Computed values

compound & space group & case & method & remark & result \\
\hline
vanadium monoselenide (VSe) & P63/mmc & - & PBE & not the ground state & product of resistivity and electron mean free path along the c direction 8.144 10⁻¹⁶ Ω m² \\
Al3NSb2 & P3m1 & -1.2% biaxial strain in the (0001) plane & PBE & - & lattice strain Δd/d_0 of the (0001) planes 0.768 % \\
rutile-type tungsten dioxide & - & - & RPBE & - & density of states within about 0.2 eV of the Fermi energy 0.270 states/eV per atom \\
platinum palladium silicide PtPdSi2 & Pmn21 & - & PBE & - & density of states within about 0.2 eV of the Fermi energy 0.241 states/eV per atom \\
ordered Sn1.5GeSi0.5N4 & Pm & - & PBE & - & V/N 14.2 Å³ per atom \\
NbMoS3Se & P3m1 & pressure: 1.5 GPa & PBE+D3(BJ) & - & a-axis lattice constant 3.240 Å; lattice parameter c 11.86 Å; crystal density 5.603 g/cc; mean distance to the closest neighbouring atom 2.446 Å; minimum distance from Mo to its nearest neighbors 2.402 Å; distance from molybdenum to the furthest atom in its first coordination sphere 2.526 Å \\
SiCl3 & C2/m & - & MACE-MPA-0+D3(BJ) (machine-learned potential) & without LO-TO splitting & highest optical phonon frequency at Γ 602 cm⁻¹ \\
silver dithionate (AgSO3) & P21/m & - & LDA+U & doubtful & effective mass of electrons 0.78 m0 \\
BaNi2PAs & P4mm & AFM stacking of FM (110) layers & TPSS & doubtful: it includes the strain energy of another functional's geometry & total energy minus that of the run with ferromagnetic starting moments 10.92 meV per Ni atom \\
ordered SrTi0.5Zr0.5O3 & P4/mmm & - & r2SCAN & - & V/N 13.2 Å³ per atom \\
lead strontium hafnium oxide PbSrHf2O6 & Pmm2 & - & PBE & without LO-TO splitting & highest optical phonon frequency at Γ 734 cm⁻¹ \\
tin nitride (Sn3N4) & I-43d & - & PET-OMAD-S+D3(BJ) (machine-learned potential) & - & V/N 14.3 Å³ per atom \\
RuCuTi2 intermetallic & P4/mmm & - & PET-OMat-S (machine-learned potential) & - & incompressibility 158 GPa \\
ordered Mg0.25Cd0.75Te & Cm & -1.2% isotropic strain within the (010) plane & PBEsol & - & strain energy 1.919 meV atom⁻¹; mean biaxial stress (tension positive) -0.686 GPa \\
ordered Mg1.5Zn1.5WN4 & Pm & +1.5% isotropic strain within the (001) plane & HSE06@PBE & - & computed band gap 4.19 eV \\
Ta2Ga3 intermetallic & P4/m & - & r2SCAN & - & density of states within about 0.2 eV of the Fermi energy 0.448 states/eV per atom \\
Sn3Si & P3m1 & -1.5% uniaxial strain along [0001] & PBE & - & V/N 32.2 Å³ per atom \\
InLi3H8N4 & I-4 & - & PBEsol & - & E_form -0.41 eV/atom \\
TaSTe & R3m & - & r2SCAN+rVV10 & - & density of states within about 0.2 eV of the Fermi energy 0.925 states/eV per atom; average v_F 2.184 10⁵ m/s \\
carbon dioxide (CO2) & P3221 & pressure: 10 GPa & GLLB-SC & - & computed direct band gap 10.50 eV \\
RbAu3Se2 & P-3m1 & +1.2% biaxial strain in the (0001) plane & PBEsol & without LO-TO splitting & highest optical phonon frequency at Γ 246 cm⁻¹ \\
TaPF & P3m1 & - & PBE+D3(BJ) & - & E_form -0.97 eV/atom \\
SbRhS4 & - & nanosheet & PBEsol & - & VBM depth below vacuum 5.73 eV \\
InGa5As3Sb3 & P3m1 & - & LDA & - & a-axis lattice constant 4.165 Å; lattice parameter c 20.63 Å; crystal density 5.643 g/cc; mean distance to the closest neighbouring atom 2.517 Å \\